Mg2PdF8 (space group C2/m), (001) face, 2 F termination above MgF2 by r2SCAN → energy of occupied surface states above the valence band maximum 0.50 eV, average surface stress (fxx + fyy)/2 (positive in tension) 1.4 N/m
AgB3O5 (space group Pna21), (010) surface, ending in BO over O by r2SCAN → energy of occupied surface states above the valence band maximum 0.27 eV, average surface stress (fxx + fyy)/2 (positive in tension) 0.1 N/m
RhPS (space group Pca2_1), (010) face, S termination above Rh by r2SCAN → energy of occupied surface states above the valence band maximum 0.18 eV, energy separation of unfilled surface states below the conduction-band bottom 0.41 eV, average surface stress (fxx + fyy)/2 (positive in tension) 1.7 N/m
Ba3OS2 (space group P-3m1), (10-11) surface, ending in half a plane of O over Ba by r2SCAN+rVV10 → energy of occupied surface states above the valence band maximum 0.30 eV, average surface stress (fxx + fyy)/2 (positive in tension) -0.7 N/m
CaAl2As2O7 (space group R32), (0001) face, half a plane of Ca termination above 3 O by r2SCAN → energy of occupied surface states above the valence band maximum 0.32 eV, average surface stress (fxx + fyy)/2 (positive in tension) -2.7 N/m
Cs2TlBr5 (space group Pnma), (101) surface, ending in 2 Br over Cs, TlBr (out of CsTlBr), Cs (out of CsTlBr), Br and 2 Br by r2SCAN+rVV10 → energy of occupied surface states above the valence band maximum 0.68 eV, energy separation of unfilled surface states below the conduction-band bottom 0.16 eV, average surface stress (fxx + fyy)/2 (positive in tension) 0.0 N/m
Cr2TeO6 (space group P4_2/mnm), (100) face, 3 O termination above Cr2Te by r2SCAN+U → energy of occupied surface states above the valence band maximum 0.68 eV, average surface stress (fxx + fyy)/2 (positive in tension) 1.2 N/m
ferruccite (sodium borofluoride) (space group Cmcm), (010) face, 2 F termination above NaB by r2SCAN → energy of occupied surface states above the valence band maximum 0.15 eV, energy separation of unfilled surface states below the conduction-band bottom 0.15 eV, average surface stress (fxx + fyy)/2 (positive in tension) 0.4 N/m
rhombohedral chromic sulfide, (0001) face, half a plane of Cr termination above 3 S by r2SCAN → energy of occupied surface states above the valence band maximum 0.15 eV, energy separation of unfilled surface states below the conduction-band bottom 0.44 eV, average surface stress (fxx + fyy)/2 (positive in tension) 0.2 N/m
CsTa3O6(SeO3)2 (space group P-3m1), (10-12) face, O termination above O and Se by r2SCAN → energy of occupied surface states above the valence band maximum 0.73 eV, average surface stress (fxx + fyy)/2 (positive in tension) 1.2 N/m
ZnInCrS4 (space group Imma), (121) face, half a plane of S termination above half a plane of Cr, half a plane of S and S by r2SCAN → energy of occupied surface states above the valence band maximum 0.64 eV, average surface stress (fxx + fyy)/2 (positive in tension) 0.5 N/m
HfTiO4 (hafnium titanate) (space group I4_1/a), (001) face, 2 O termination above HfTi by r2SCAN → energy of occupied surface states above the valence band maximum 0.24 eV, average surface stress (fxx + fyy)/2 (positive in tension) 3.3 N/m
zircon-type hafnium(IV) silicate, (100) face, O termination above HfSiO2 by r2SCAN → energy of occupied surface states above the valence band maximum 0.49 eV, energy separation of unfilled surface states below the conduction-band bottom 0.30 eV, average surface stress (fxx + fyy)/2 (positive in tension) 2.9 N/m
NaLaTiO4 (space group P4/nmm), (102) face, Na termination above O by r2SCAN → energy of occupied surface states above the valence band maximum 0.27 eV, energy separation of unfilled surface states below the conduction-band bottom 0.24 eV, average surface stress (fxx + fyy)/2 (positive in tension) 1.3 N/m
C3H9F6N3O2V2 (space group P2221), (110) surface, ending in HF over HF and H2F by r2SCAN+U+rVV10 → energy of occupied surface states above the valence band maximum 0.47 eV, energy separation of unfilled surface states below the conduction-band bottom 0.31 eV, average surface stress (fxx + fyy)/2 (positive in tension) -0.1 N/m
ZnBe3Te4 (space group P-43m), (210) face, half a plane of Be termination above Te by r2SCAN → energy of occupied surface states above the valence band maximum 0.35 eV, energy separation of unfilled surface states below the conduction-band bottom 0.12 eV, average surface stress (fxx + fyy)/2 (positive in tension) 0.2 N/m
tolovkite (IrSbS) (space group P213), (100) surface, ending in SbS over Ir by r2SCAN → energy of occupied surface states above the valence band maximum 0.48 eV, energy separation of unfilled surface states below the conduction-band bottom 0.58 eV, average surface stress (fxx + fyy)/2 (positive in tension) 0.1 N/m
Bi3SbTe6 (space group P2_1/m), (10-2) face, Te termination above Te and SbTe2 by r2SCAN+rVV10 → energy of occupied surface states above the valence band maximum 0.10 eV, average surface stress (fxx + fyy)/2 (positive in tension) 0.1 N/m
Al2TiO5 (dialuminium titanium pentaoxide) (space group Cmc2_1), (010) face, O (out of AlO2) termination above Ti, O, O, Al, AlO (out of AlO2) and 2 O by r2SCAN → energy of occupied surface states above the valence band maximum 2.43 eV, energy separation of unfilled surface states below the conduction-band bottom 0.11 eV, average surface stress (fxx + fyy)/2 (positive in tension) 1.7 N/m
WO3 (space group P21/c), (001) surface, ending in O over WO2 by r2SCAN → energy of occupied surface states above the valence band maximum 0.19 eV, energy separation of unfilled surface states below the conduction-band bottom 0.70 eV, average surface stress (fxx + fyy)/2 (positive in tension) 1.3 N/m
Sr2NdSbO6 (space group P2_1/c), (010) face, O termination above O and SrO by r2SCAN (remark: 4f levels left out) → energy of occupied surface states above the valence band maximum 0.56 eV, energy separation of unfilled surface states below the conduction-band bottom 0.98 eV, average surface stress (fxx + fyy)/2 (positive in tension) 0.6 N/m
Ba2B2O5 (barium pyroborate) (space group P2_1/c), (001) face, half a plane of O termination above BO, B, BaO2, Ba, O, O, Ba, BaO2, B, BO, 2 O and BO by r2SCAN → energy of occupied surface states above the valence band maximum 0.49 eV, average surface stress (fxx + fyy)/2 (positive in tension) -0.2 N/m
Ba2ScInS5 (space group Cmc2_1), (010) face, S termination above InS by r2SCAN+rVV10 → energy of occupied surface states above the valence band maximum 0.70 eV, average surface stress (fxx + fyy)/2 (positive in tension) 0.6 N/m
CaAlSiN3 (space group P21), (001) surface, ending in 2 N over AlSi by r2SCAN → energy of occupied surface states above the valence band maximum 0.47 eV, energy separation of unfilled surface states below the conduction-band bottom 0.19 eV, average surface stress (fxx + fyy)/2 (positive in tension) -3.0 N/m
La4Ga2O9 (space group P2_1/c), (20-1) face, GaO2 termination above La4O5 by r2SCAN → energy of occupied surface states above the valence band maximum 0.46 eV, energy separation of unfilled surface states below the conduction-band bottom 0.36 eV, average surface stress (fxx + fyy)/2 (positive in tension) 0.3 N/m
BaNi(SO4)2 (space group C2/m), (11-1) face, half a plane of BaO2 termination above SO by r2SCAN+U → energy of occupied surface states above the valence band maximum 0.41 eV, energy separation of unfilled surface states below the conduction-band bottom 0.81 eV, average surface stress (fxx + fyy)/2 (positive in tension) 0.2 N/m
A-phase vanadium(IV) oxide (space group P4/ncc), (001) face, VO2 termination above VO2 by r2SCAN+U → energy of occupied surface states above the valence band maximum 0.27 eV, average surface stress (fxx + fyy)/2 (positive in tension) 2.2 N/m
Na3BS3 (sodium orthothioborate) (space group C2/c), (11-1) face, S termination above Na by r2SCAN → energy of occupied surface states above the valence band maximum 0.24 eV, average surface stress (fxx + fyy)/2 (positive in tension) 0.0 N/m
orthorhombic lanthanum orthochromite, (121) face, 4 O termination above O by r2SCAN+U → energy of occupied surface states above the valence band maximum 0.22 eV, energy separation of unfilled surface states below the conduction-band bottom 0.51 eV, average surface stress (fxx + fyy)/2 (positive in tension) 1.1 N/m
Sr5In2P6 (space group Pbam), (010) face, P termination above Sr, In and P by r2SCAN+rVV10 → energy of occupied surface states above the valence band maximum 0.28 eV, average surface stress (fxx + fyy)/2 (positive in tension) 0.2 N/m
orthorhombic aluminium molybdate, (100) face, O termination above O and MoO by r2SCAN → energy of occupied surface states above the valence band maximum 0.43 eV, average surface stress (fxx + fyy)/2 (positive in tension) 0.9 N/m
rock-salt potassium hydride, (210) face, KH termination above KH by r2SCAN → energy of occupied surface states above the valence band maximum 0.16 eV, average surface stress (fxx + fyy)/2 (positive in tension) 0.1 N/m